Compound; System; Method; Remark; Result
amorphous gallium zinc oxide with an atomic Ga:Zn ratio of 5:1; "11 O atoms (those within 4 Å of the defect) at interstitial H (charge -1; as H on metal; nearest metals Ga at 1.6 Å, Ga at 2.6 Å, Ga at 2.7 Å, Ga at 2.8 Å and Zn at 2.9 Å)"; r2SCAN; "not checked against measurements; a learned potential made the glass; usually not the lowest form at this charge; without the cell's charged background, about 0.2 eV higher per unit of positive charge"; initial-state contribution to the mean oxygen 1s binding-energy shift from the same atoms in the absence of the defect 0.19 eV
the gas-phase dissociative electron attachment e⁻ + PdCpH → PdCp + H⁻; -; CCSD(T)//ωB97X-D3(BJ); "not checked against measurements; a structure keeps a stray imaginary mode"; Eth (thermochemical, 0 K) 1.86 eV